Calculated properties

Compound, Symmetry, Case, Theory, Result
Sr₂CuGa, "R3m, rhombohedral", -, DFT (r2SCAN), modulus of rigidity 10 GPa; Young's modulus 25 GPa
Ta₂PtBe₂, "P4/mbm, tetragonal", (1 0 1) surface plane, DFT (r2SCAN), surface energy σ 3.20 J m-2